Task: estimate the r²SCAN result for Sb on Sn's site next to a vacancy of O in rutile SnO2 [P42/mnm] (charge +1) (remark: such values missed their lab check, which had only other elements).
Answer: initial-state Sn 3d core-level binding energy shift relative to the pristine crystal for an atom 2.6 Å from the defect center 0.82 eV, initial-state Sn 3d core-level binding energy shift relative to the pristine crystal for an atom 2.9 Å from the defect center 0.82 eV and initial-state Sn 3d core-level binding energy shift relative to the pristine crystal for an atom 4.1 Å from the defect center 0.30 eV